Within r²SCAN, SrTaNO₂ (Ima2, no. 46) is found to have a direction-averaged hole mass mh (harmonic mean) of 0.509 m₀.